| crystal | space group | case | expt. | functional | result |
|---|---|---|---|---|---|
| PbSi2Ge3 | Cm | on the lattice of SnSi2Ge3 | - | DFT (PBE) | electronic density of states near the Fermi level (within about 0.4 eV) 0.105 states/eV per atom |
| Ag2CuSn | P3m1 | at 8 GPa | - | DFT-LDA | electronic density of states near the Fermi level (within about 0.4 eV) 0.334 states/eV per atom |
| B2 MnZn | - | ε_biax = +0.8% in the (001) plane | unstrained Mn0.50Zn0.50 (alloy, β1, CsCl type, Pm-3m): ordered moment 3.4 μB (for Mn, canted, total Mn moment, neutron diffraction) | RPBE | electronic density of states near the Fermi level (within about 0.4 eV) 0.551 states/eV per atom; maximum local spin moment 3.751 Bohr magnetons; total energy per atom referenced to zero strain -0.200 meV per atom; mean in-plane normal stress in the tension-positive convention 0.085 GPa |
| TiNb3O8 | Immm, #71 | - | - | SCAN | electronic density of states near the Fermi level (within about 0.4 eV) 0.346 states/eV per atom |